Calculated properties

| formula | space group | system | method | remark | result |
|---|---|---|---|---|---|
| InCu₂Ba | R3̄m | - | DFT-PBEsol | - | lowest optical phonon at the zone centre (negative if imaginary) 56.04 cm⁻¹ |
| MgCa₃Ba₄Ge₄ | Pm | - | DFT (r2SCAN) | - | volume 32 Å³/atom |
| Ba₄As | I4/m | Eu_Ba, 1 in every 20 substituted | DFT-PBEsol | - | density of states within about 0.4 eV of the Fermi level 1.205 states/eV per atom; spin polarisation near the Fermi level 11.76 %; net spin moment of the cell 7.493 μB; largest spin moment on one atom 6.916 μB |
| Zn₇Pt₄Ca₃ | P1̄ | Cd_Ca (18-fold site), 1 in every 6 substituted | DFT (r2SCAN) | - | lattice constant a 4.326 Å; lattice constant b 7.978 Å; lattice constant c 8.133 Å; mean distance from the doped site to its 18 nearest neighbours 3.303 Å; change in volume per atom -1.672 % |
| CuNiZr₄ | P4/mcc | Cu_Zr×, 24-atom simulation cell | hybrid DFT (HSE06) | - | density of states within about 0.4 eV of the Fermi level 0.805 states/eV per atom |
| Sc₅SiSe₄ | I4/m | (100) face, 4.3 Å thick film | hybrid DFT (HSE06) | doubtful | work function 3.2 eV |
| ordered InP₀.₅Sb₀.₅ | P2₁/m | (010) face, 11.0 Å thick film | DFT (r2SCAN) | - | mean distance to the nearest neighbour 2.773 Å; distance between the film's outermost nuclei 8.901 Å; shortest distance between two atoms 2.617 Å |
| VTi₁₀Sb₅ | C2 | Va_Sb× (next to 10 Ti), 32-atom simulation cell | DFT (LDA) | - | density of states within about 0.4 eV of the Fermi level 1.131 states/eV per atom |
| NiCdF₄ | - | slab model of the (010) surface, ~10 Å thick ({110} of the parent tetragonal lattice) | HSEsol | - | ionization energy 8.5 eV |
| ZrCa₂O₄ | Pbam | (010) face, 19.6 Å thick film | DFT-PBEsol | - | surface energy 1.2 J/m2 |
| Y₆C₂NTe₃ | C2/m | (010) face, 5.6 Å thick film | DFT (LDA) | - | computed band gap 0.0 eV |
| ZnPd₂Mg₆ | P3̄m1 | Sn_Mg (next to 3 Mg, 3 Pd and 1 Zn), 1 in every 24 substituted | r²SCAN+SOC | doubtful: it includes the strain energy of another functional's geometry | substitution energy -0.1 eV |